First-principles data

| Compound | Symmetry | System | Functional | Theoretical minimum direct band gap [eV] |
|---|---|---|---|---|
| SnCaTeO6 | P312 | - | DFT-PBEsol | 2.998 |
| InSrClBr2 | P21/m | +1.2% biaxial strain in the (001) plane | DFT-HSE06 | 3.768 |